Simulation summary

We ran RPBE//rev-vdW-DF2 on CH3CHCH3 adsorbed on Al/Cu-terminated η2-CuAl(001) (axes b < c < a) (remark: the same calculation in rev-vdW-DF2 missed its lab check) and found that its formation energy (against CH4(g) and H2(g)) is 2.12 eV.
We ran hybrid DFT (HSE06) on O_i defect in amorphous In-Ga-Zn oxide, cation ratio In:Ga:Zn = 2:1:2 (site hosting a peroxide (O₂²⁻) unit at defect charge 0, one O lying 1.94 and 1.95 Å from two Zn, the other 1.90 Å from Ga and 2.10 Å from Zn, electron chemical potential at the CBM, ½O2 reference state) (remark: a learned potential made the glass; not checked against measurements, and a related check on crystals missed; a single hole may be bound too weakly; one site in one model; includes a lasting rearrangement of the glass; a lower form of another sort isn't counted) and found that its formation energy (charge -1) is 0.62 eV.
When an O vacancy near the interface of HfO2/SiO2 on Si(110) (0.1 Å into the amorphous HfO2 from interface 2, the first interface of SiO2 with HfO2, at a site bonded to 2 Hf + 1 Si, Fermi level at the VBM of Si, against O2 molecules) is calculated with DFT (r2SCAN) (remark: one site in one model; not checked against measurements), the formation energy (charge +1) is 5.89 eV and the formation energy (charge 0) is 6.44 eV.
When atomic hydrogen adsorbed on molybdenum (110) with CO preadsorbed at 10.7 per nm² (simulation cell of 1.12 nm² in the surface plane) is calculated with optB88-vdW//rev-vdW-DF2 (remark: the same calculation in rev-vdW-DF2 missed its lab check on clean surfaces), the formation energy (against H2(g)) is -0.44 eV and the change in adsorption energy from the clean surface (positive if weaker) is 0.23 eV.
When interstitial O near the interface of orthorhombic Hf0.5Zr0.5O2(100) on amorphous SiO2 (3.0 Å into the orthorhombic Hf0.5Zr0.5O2 from interface 2, bonded to 1 Hf + 2 Zr at charge +1, bonded to 1 Hf + 2 Zr at charge -2, Fermi level at the VBM of orthorhombic Hf0.5Zr0.5O2, against O2 molecules) is calculated with HISS (remark: one site in one model; the defect moves or rebonds away from this site; its depth differs with its charge; not checked against measurements), the formation energy (charge -1) is 4.97 eV and the formation energy (charge -2) is 7.27 eV.
We ran HISS on interstitial H near the interface of amorphous Al2O3 on bixbyite In2O3(001) (0.9 Å into the bixbyite In2O3 from interface 1, bonded to 1 O at charge +1, bonded to 1 Al + 1 In at charge -1, Fermi level at the VBM of bixbyite In2O3, against H2 molecules) (remark: one site in one model; not checked against measurements) and found that its formation energy (charge 0) is 2.76 eV and its formation energy (charge -1) is 5.06 eV.
We ran HISS on near-interfacial oxygen vacancy in the Al2SiO5/GaN(0001) system (GaN(0001)/a-Al2SiO5, Ga face, interface 1, 2.6 Å into a-Al2SiO5, site coordinated by 2 Si, Fermi energy at the GaN valence-band edge, vs. O2 molecules) (remark: one site in one model; not converged with the cell's size; not checked against measurements) and found that its formation energy (charge +1) is 3.25 eV.
When Al(CH3)2 adsorbed on Al/Sc-terminated Al3Sc(111) precovered with 8.6 Cl per nm² (1.16 nm² cell) is calculated with rev-vdW-DF2 (remark: this method missed its lab check on clean surfaces; the layer rearranges into a higher form than its reference, and a lower one may exist), the formation energy (against Al(s), CH4(g) and H2(g)) is 0.48 eV.
We ran optB88-vdW//rev-vdW-DF2 on SiIN(C(CH3)(NCH(CH3)2))(CH(CH3)2) adsorbed on Ni/Si-terminated NiSi(010) (axes b < a < c) (remark: the same calculation in rev-vdW-DF2 missed its lab check) and found that its formation energy (against CH4(g), NH3(g), SiH4(g), HI(g) and H2(g)) is 3.20 eV.
When PF3-precovered (1.7 nm⁻²), Si-terminated NiSi2(111) with adsorbed SiH2I (simulation cell of 1.15 nm² in the surface plane) is calculated with RPBE//rev-vdW-DF2 (remark: the same calculation in rev-vdW-DF2 missed its lab check on clean surfaces; an adsorbed state may be short-lived), the formation energy (against SiH4(g), HI(g) and H2(g)) is -1.03 eV and the change in adsorption energy from the clean surface (positive if weaker) is -0.11 eV.
When incoming Al atom adsorbed on Rh(211) with 5.6 Al per nm² already on the surface (simulation cell of 1.78 nm² in the surface plane) is calculated with r2SCAN+rVV10//rev-vdW-DF2 (remark: the same calculation in rev-vdW-DF2 missed its lab check on clean surfaces; the slab's lower magnetic state isn't used), the formation energy (against Al(s)) is -1.46 eV.
We ran HSE06 (relaxed in HSE06) on F on O's site in amorphous Ga2O3 (at an O site originally bonded to Ga at 1.84 Å, Ga at 1.84 Å, Ga at 1.91 Å, Fermi level at the conduction band minimum, against ½F2 and ½O2) (remark: a learned potential made the glass; not checked against measurements; one site in one model; may include the glass's own relaxation; includes a lasting rearrangement of the glass) and found that its formation energy (charge +1) is 0.51 eV.
We ran RPBE//rev-vdW-DF2 on AlH(CH3) on NiAl(110) with mixed Al/Ni termination and an iPr-amd precoverage of 1.2 per nm² (1.64 nm² cell, iPr-amd: N,N'-diisopropylacetamidinate) (remark: the same calculation in rev-vdW-DF2 missed its lab check on clean surfaces) and found that its formation energy (against Al(s) and CH4(g)) is 0.05 eV.
When Mo(PF3)(ads) on Mo5Si3(110) with Si termination is calculated with rev-vdW-DF2 (remark: this method missed its lab check; a ligand is bound by another atom than usual), the formation energy (against Mo(s), HF(g), PH3(g) and H2(g)) is -1.35 eV.
When Si on Hf's site near the interface of HfO2 on Si(001) (3.5 Å into the amorphous HfO2 from interface 1, the upper (001) face of Si against HfO2, at a site bonded to 8 O, Fermi level at the VBM of Si, against Si and hcp Hf) is calculated with HISS (remark: one site in one model; not converged with the cell's size; a hybrid's energy for a metal is a doubtful reference; not checked against measurements), the formation energy (charge 0) is 2.90 eV.
We ran RPBE//rev-vdW-DF2 on the cyclic fragment cyclo[C(CH3)(Si)CHCHCHCH] adsorbed at the Sc/Si-terminated (010) facet of ScSi, with c < a < b (remark: the same calculation in rev-vdW-DF2 missed its lab check; some starts fell apart, so it may be short-lived) and found that its formation energy (against CH4(g), SiH4(g) and H2(g)) is 7.19 eV.
When SiH2Cl on Si-terminated IrSi(011) (cell axes b < a < c) pre-covered with 19.1 Ir/nm² (simulation cell of 1.57 nm² in the surface plane) is calculated with r2SCAN+rVV10//rev-vdW-DF2 (remark: the same calculation in rev-vdW-DF2 missed its lab check on clean surfaces; an adsorbed state may be short-lived), the formation energy (against SiH4(g), HCl(g) and H2(g)) is -2.78 eV and the change in adsorption energy from the clean surface (positive if weaker) is -0.08 eV.
We ran DFT (r2SCAN) on interstitial O near the interface of HfO2/SiO2 on Si0.75Ge0.25(001) strained to Si (6.6 Å into the Si0.75Ge0.25 from interface 4, the lower (001) face of Si0.75Ge0.25 against SiO2, bonded to 2 Si at charge 0, Fermi level at the VBM of Si0.75Ge0.25, against O2 molecules) (remark: one site in one model; not converged with the cell's size; not checked against measurements) and found that its formation energy (charge 0) is -3.00 eV.
When interstitial O in amorphous In-Zn-O with an In/Zn atomic ratio of 5/1 (at a site where it rests at charge 0 as a peroxide ion, with O bonded to In at 2.31 Å, In at 2.36 Å, In at 2.42 Å, and O bonded to Zn at 2.06 Å, In at 2.20 Å, In at 2.39 Å, Fermi level at the conduction band minimum, against ½O2) is calculated with DFT (r2SCAN) (remark: a learned potential made the glass; not checked against measurements, and a related check on crystals missed; one site in one model), the formation energy (charge -2) is -0.04 eV.
When Al(CH3)2BrCl at Al-terminated ZrAl3(110) (D0₂₃ phase) is calculated with r2SCAN+rVV10//rev-vdW-DF2 (remark: the same calculation in rev-vdW-DF2 missed its lab check), the formation energy (against Al(s), HBr(g), CH4(g), HCl(g) and H2(g)) is -2.84 eV.
When RuCl2(CO)* on Al/Ru-terminated RuAl(110) is calculated with rev-vdW-DF2 (remark: this method missed its lab check), the formation energy (against Ru(s), CH4(g), H2O(g), HCl(g) and H2(g)) is -0.63 eV.
When interstitial O2 in an amorphous In–Ga–Zn oxide with atomic ratio In:Ga:Zn = 3:1:2 (at a site beside a void where it rests at charge 0 as a triplet O2 molecule, O–Zn bonds of 2.27 Å and 2.13 Å, Fermi level at the conduction band minimum, against O2 gas) is calculated with DD-PBE0 (remark: a learned potential made the glass; not checked against measurements, and a related check on crystals missed; without dispersion; one site in one model; includes a lasting rearrangement of the glass), the formation energy (charge -1) is 0.15 eV and the formation energy (charge -2) is -0.45 eV.
When SiHI2_ad on the CoSi(100) facet terminated by both Co and Si and already bearing CO at a surface density of 3.4 nm⁻² (simulation cell of 1.17 nm² in the surface plane) is calculated with RPBE//rev-vdW-DF2 (remark: the same calculation in rev-vdW-DF2 missed its lab check on clean surfaces), the formation energy (against HI(g), SiH4(g) and H2(g)) is -2.25 eV and the change in adsorption energy from the clean surface (positive if weaker) is 0.23 eV.
When an O interstitial defect near the Al2O3–GaN(0001) interface (3.8 Å into the amorphous Al2O3 from interface 1, the Ga face, (0001), of GaN against Al2O3, bonded to 2 Al + 1 Ga at charge 0, bonded to 2 Al + 1 Ga at charge -2, Fermi level at the VBM of GaN, against O2 molecules) is calculated with DFT (r2SCAN) (remark: one site in one model; the defect moves or rebonds away from this site; not checked against measurements), the formation energy (charge 0) is 0.50 eV and the formation energy (charge -1) is 1.04 eV.